First-principles data

crystal; space group; system; method; remark; result; experiment
(121̄)-oriented ZrCrMn surface; Pm, no. 6; -; r2SCAN meta-GGA; -; specific surface energy 2.07 J/m2; -
Rh₅Ga₂As; Pbam, no. 55; -; r2SCAN meta-GGA; -; "G-modulus 75 GPa; elastic modulus (E) 199 GPa"; -
TiGeO4; Cmmm; -; HSE06 hybrid DFT; -; "computed E_g^dir 2.90 eV; computed electronic band gap E_g with SOC included 2.90 eV"; -
zinc-blende ZnSe; F-43m; -; r2SCAN meta-GGA; -; computed band gap E_g 1.87 eV; band gap 2.82 eV (zincblende, 0 K)
Sr₂Sn; Pnma, no. 62; light: 638, lifetime: 1, gap: HSE06, bands: semilocal, shift: -0.09; HSE06, with r²SCAN's spin-orbit correction and a shift set by hand; with an input set by hand; computed cell absorber E_g 0.47 eV; -
(114)-oriented MnPd₃Zn₁₂ surface; P4/mmm, no. 123; -; r2SCAN meta-GGA; -; specific surface energy 1.03 J/m2; -
Al₂TeS₂; Cc, no. 9; -; r2SCAN meta-GGA; -; magnetization M 0.00 μ_B/atom; -
Pb₇GeTe₈; Fm3̄m, no. 225; -; r²SCAN+rVV10; -; volume per atom 33.2 Å3/atom; -
sapphire (alumina); -; -; HSE06 hybrid DFT; -; computed band gap E_g 8.10 eV; band gap 9.0 eV (α (corundum), approximate value)
LiPbCl₃; R3c, no. 161; -; r²SCAN+rVV10; -; bulk modulus B 23 GPa; -
TiAsTe; Immm, no. 71; -; r²SCAN+rVV10; -; "volumetric mass density 6.92 g/cm³; energy relative to competing phases -14 meV per atom; cohesive energy per atom 4.29 eV/atom; N(E_F) 0.11 per eV per atom"; -
Zn₂GeSiN₄; P2₁, no. 4; -; derived from G0W0@HSE06; -; G0W0 correction to the HSE06 band gap 0.61 eV; -